Calculated properties

Task: estimate the RPBE ΔSCF on r2SCAN+rVV10 geometries result for a C atom (bonded to O and Mo; one of 5 alike) of intact adsorbed Mo(CO)6 on clean Si-Co-Si trilayer-terminated CoSi2(111) (areal coverage of 0.91 per square nanometer) (remark: its lab check passed, but had no case like this; at best metastable, as a reacted form is lower).
Answer: binding energy of the C 1s photoemission line (zero at the Fermi level, calibrated using one measured line) 285.97 eV

Q: What does r2SCAN+rVV10 give for one Pb atom on a free-standing pristine TiS2 monolayer with the octahedral 1T structure (adatom at its adsorption site, supercell with 48 sheet atoms)?
A: The φ on the metal-atom side is 4.79 eV.

Task: estimate the r2SCAN on r2SCAN+rVV10 geometries result for a C atom (in C4H12NSi; bonded to 3 H and Si; C-Si 1.86 Å) of the adsorbed product of the step SiMe2(NMe2)2 → SiMe2(NMe2)* + NMe2* on clean α-Al2O3(0001) slab (areal coverage of 0.73 per square nanometer) (remark: the product may have lower forms).
Answer: Q_Bader of C (ground state) -0.76 e, Bader charge on C in the core-hole state, including the charge of the hole -1.42 e and gain in QTAIM electron population of the adsorbate due to the core hole (exaggerates the charge transfer) 0.10

Task: estimate the r2SCAN result for an O atom (bonded to 4 In; 3.53 Å from the defect) at an O vacancy holding one H (charge +1; as H on metal; the missing O was bonded to 3 In; nearest metals In at 2.1 Å, In at 2.3 Å, In at 2.5 Å, In at 3.1 Å and In at 3.2 Å) in amorphous indium zinc oxide with an atomic In:Zn ratio of 5:1 (remark: not checked against measurements; a learned potential made the glass; without the cell's charged background, about 0.2 eV higher per unit of positive charge; with the core hole its sign may differ).
Answer: O 1s BE shift (initial state only) vs. mean O BE of the defect-free film 0.59 eV and initial-state O 1s core-level binding energy shift relative to the same atom in the defect-free structure -0.05 eV

Task: estimate the r2SCAN+rVV10 result for SnS-structured monolayer GeS (at +2% strain along the armchair axis with the other axis held, in a form with the cell's two metals shifted opposite ways, on the polar form's lattice) (remark: not checked against measurements).
Answer: E_tot w.r.t. the polar form 255.30 meV per 4-atom cell

Q: What does r2SCAN give for the W/Si/W sandwich with bcc (110) leads and an Si coverage of 12.3 atoms/nm² (sequence from the lowest layer up, close-packed atomic rows parallel to each other) (remark: this method missed its lab check; an idealized interface)?
A: The work of separation at the weakest cut is 3.73 J/m^2.

Q: What does ωB97M-V/C-PCM//B3LYP-D4 give for the aqueous cleavage of the Si-O bond of Si(OPO(OH)2)(OSiH3)2-OSiH3 (a cluster model of SiO2) by HF with H3O⁺ (3 further explicit waters, etchant at 1 mol/L, its parts already together, associative path) (remark: this method missed its lab check)?
A: The ΔGRC relative to isolated reactants (T = 25 °C) is 8.0 kJ/mol, the G(TS1) − G(separated reactants) for Si–F bond formation with H transfer at 25 °C is 51.6 kJ/mol, the Gibbs free energy at 25 °C of adduct intermediate Int1 referenced to the infinitely separated reactants is 22.9 kJ/mol, the Gibbs free energy of the second transition state (H transfer) relative to the separated reactants at 25 °C is 41.8 kJ/mol, the Gibbs free energy change from the separated reactants to the second intermediate, an adduct, at 25 °C is 21.2 kJ/mol and the free energy of the third transition state (Si-O bond breaking) with respect to the isolated reactants at 25 °C is 24.6 kJ/mol.

Q: What does r2SCAN+rVV10//rev-vdW-DF2 give for the elementary step Si2Cl6* + * → SiCl2SiCl3* + Cl* on NbSi2(10-12) with Si termination (remark: not checked against measurements)?
A: The reaction energy for separately adsorbed reactants and products is -1.31 eV.

Q: What does r2SCAN give for Mg on Si's site at the Frank partial of interstitial type in Si (Fd-3m) (Burgers vector 1/3⟨111⟩, line along ⟨110⟩, fault plane (111), core structure: 5/7 ring, with every atom fourfold, one defect per 15.4 Å of line) (remark: this method missed its lab check)?
A: The defect–dislocation binding energy at EF = EV + 0.16 eV, positive for attraction is 2.67 eV and the defect–dislocation binding energy at EF = EV + 0.42 eV, positive for attraction is 2.52 eV.

Task: estimate the r2SCAN+rVV10 result for Pd single atom on suspended monolayer h-BN with a single V_N defect (remark: not checked against measurements).
Answer: ΔE‡ for downward passage through the sheet, relative to the landing site on the upper face 3.78 eV and out-of-plane diffusion barrier across the sheet from the bottom side, from the landing site 3.78 eV

Q: What does r2SCAN give for Cl migration by the interstitial mechanism in Rh (Fm-3m) (at the highest saddle for diffusion in three dimensions, Cl next to 7 Rh) (remark: rough, from a coarse k-mesh)?
A: The V_rel is 23.2 Å³.

Task: estimate the scalar-relativistic r2SCAN result for an isolated neutral Tc–I atom pair (most stable electronic state found, plus sign indicates excess positive charge on the I side).
Answer: dipole moment at R = 1.4 Å 0.46 D, dipole moment at R = 1.5 Å -0.32 D, dipole moment at R = 1.6 Å -0.55 D, dipole moment at R = 1.8 Å -1.58 D, dipole moment at R = 2 Å -1.97 D and dipole moment at R = 2.2 Å -2.53 D